MnBeZn2O4 (I-42m), -0.8% uniaxial strain along [110]
functional: PET-OMat-S (machine-learned potential)
energy relative to the unstrained cell: 0.341 meV/atom
uniaxial stress, positive in tension: -0.864 GPa

ScIn2AlN4 (#65), -3% [001] uniaxial strain
functional: r2SCAN
energy relative to the unstrained cell: 11.64 meV/atom
uniaxial stress, positive in tension: -11.03 GPa

KCd2InSe4 (#121), ε_biax = +3% in the (001) plane
functional: MS0
remark: doubtful: it relaxed to a cell whose proportions differ from the given one's by over 8%
energy relative to the unstrained cell: 3.166 meV/atom
mean in-plane stress, positive in tension: 0.509 GPa

MgZn3S4 (P-43m), -3% biaxial strain in the (001) plane
functional: PET-MAD-S 1.6 (machine-learned potential)
energy relative to the unstrained cell: 9.259 meV/atom
mean in-plane stress, positive in tension: -2.565 GPa

Fr2LuAgBr6 (#225), -1.5% [110] uniaxial strain
functional: PBEsol
energy relative to the unstrained cell: 0.649 meV/atom
uniaxial stress, positive in tension: -0.421 GPa

CsK4H5 (#12), under biaxial strain of -1.5% in the (001) plane, other dimensions fixed
functional: MACE-MPA-0 (machine-learned potential)
energy relative to the unstrained cell: 1.661 meV/atom
mean in-plane stress, positive in tension: -0.747 GPa

ZnHgTi2O6 (#146), +2.4% [0001] uniaxial strain
functional: SCAN+rVV10
energy relative to the unstrained cell: 3.063 meV/atom
uniaxial stress, positive in tension: 3.984 GPa

GeSi2 (#141), -1% [100] uniaxial strain
functional: r2SCAN
energy relative to the unstrained cell: 1.133 meV/atom
uniaxial stress, positive in tension: -1.676 GPa

half-Heusler HfPdSn (F-43m), +1.2% biaxial strain in the (111) plane
functional: r2SCAN
energy relative to the unstrained cell: 4.740 meV/atom
mean in-plane stress, positive in tension: 2.998 GPa

2H-SiC (P63mc), +3.6% shear strain between [11-20] and [1-100]
functional: Tersoff (force field)
energy relative to the unstrained cell: 8.692 meV/atom
shear stress: 7.652 GPa

rock-salt BaTe (Fm-3m), +1.5% biaxial strain in the (001) plane
functional: r2SCAN
energy relative to the unstrained cell: 4.328 meV/atom
mean in-plane stress, positive in tension: 1.086 GPa

wolframite-type ScNbO4 (P2/c), +2% biaxial strain in the (001) plane
functional: CHGNet 0.3.0 (machine-learned potential)
energy relative to the unstrained cell: 5.894 meV/atom
mean in-plane stress, positive in tension: 3.741 GPa

rock-salt TaC, +3% [110] uniaxial strain
functional: HSEsol
remark: doubtful
energy relative to the unstrained cell: 15.95 meV/atom

LaBiAl2O6 (Imm2), +1.5% uniaxial strain along [100]
functional: r2SCAN
energy relative to the unstrained cell: 2.326 meV/atom
uniaxial stress, positive in tension: 4.489 GPa

ScAgGa (#187), -0.75% [1-100] uniaxial strain
functional: PET-MAD-S 1.6 (machine-learned potential)
energy relative to the unstrained cell: 0.456 meV/atom
uniaxial stress, positive in tension: -1.097 GPa

half-Heusler TiCoSb, -1% [110] uniaxial strain
functional: r2SCAN
energy relative to the unstrained cell: 1.084 meV/atom
uniaxial stress, positive in tension: -2.080 GPa

In5As3SO2 (#25), -1.6% [100] uniaxial strain
functional: r2SCAN
energy relative to the unstrained cell: 1.727 meV/atom
uniaxial stress, positive in tension: -1.329 GPa

Pb2MgSnSe4 (#10), +0.75% [010] uniaxial strain
functional: r²SCAN+rVV10+SOC
energy relative to the unstrained cell: 0.284 meV/atom
uniaxial stress, positive in tension: 0.465 GPa

MgGeP2 (#115), -1% [100] uniaxial strain
functional: r2SCAN
energy relative to the unstrained cell: 0.848 meV/atom
uniaxial stress, positive in tension: -1.198 GPa

Ba2HfS4 (I4/mmm), -0.75% biaxial strain in the (001) plane
functional: PBEsol
energy relative to the unstrained cell: 1.377 meV/atom
mean in-plane stress, positive in tension: -1.125 GPa

SiGe (#187), shear strain of +1.2% between the [0001] and [11-20] directions
functional: PBEsol
energy relative to the unstrained cell: 0.451 meV/atom
shear stress: 0.557 GPa

Cs2Li3At5 (#12), ε_biax = +1.2% in the (100) plane
functional: r2SCAN
energy relative to the unstrained cell: 0.533 meV/atom
mean in-plane stress, positive in tension: 0.165 GPa

Sn2S3Se (#2), under biaxial strain of +1.6% in the (100) plane, other dimensions fixed
functional: r²SCAN+D3(BJ)-ATM
energy relative to the unstrained cell: 5.885 meV/atom
mean in-plane stress, positive in tension: 2.327 GPa

BaMg5P4 (P-3m1), +2.25% uniaxial strain along [1-100], other dimensions held
functional: MACE-MPA-0 (machine-learned potential)
energy relative to the unstrained cell: 3.092 meV/atom
uniaxial stress, positive in tension: 1.923 GPa

HfTiS4 (#164), ε_biax = +1.2% in the (0001) plane
functional: SCAN+rVV10
energy relative to the unstrained cell: 2.878 meV/atom
mean in-plane stress, positive in tension: 1.993 GPa

TaVWRu (#99), -1.5% [110] uniaxial strain
functional: PET-MAD-S 1.6 (machine-learned potential)
energy relative to the unstrained cell: 2.680 meV/atom
uniaxial stress, positive in tension: -3.721 GPa

InAlN2 (#166), ε_biax = +3.6% in the (0001) plane
functional: PET-OMAD-S+D3(BJ) (machine-learned potential)
energy relative to the unstrained cell: 41.14 meV/atom
mean in-plane stress, positive in tension: 16.29 GPa

MgCdZn2S4 (#160), -2.4% [11-20] uniaxial strain
functional: SevenNet-l3i5 (machine-learned potential)
energy relative to the unstrained cell: 2.495 meV/atom
uniaxial stress, positive in tension: -1.496 GPa

CdHg2ZnTe4 (#115), ε_biax = -2% in the (110) plane
functional: Stillinger-Weber (force field)
energy relative to the unstrained cell: 4.548 meV/atom
mean in-plane stress, positive in tension: -1.146 GPa

VPt3 (#221), -1% [111] uniaxial strain
functional: MEAM (force field)
energy relative to the unstrained cell: 1.289 meV/atom
uniaxial stress, positive in tension: -2.992 GPa

ZrS2 (R-3m), +3% biaxial strain in the (0001) plane, other dimensions held
functional: r²SCAN+D3(BJ)
energy relative to the unstrained cell: 20.31 meV/atom
mean in-plane stress, positive in tension: 4.487 GPa

BaCu2O2 (I41/amd), +4.5% shear strain between [001] and [100]
functional: r²SCAN+D3(BJ)
energy relative to the unstrained cell: 1.882 meV/atom
shear stress: 0.834 GPa